First-principles data

Task: estimate the DFT-PBEsol result for Ca2Pd6Si (No. 166).
Answer: V/N 17.0 Å^3/atom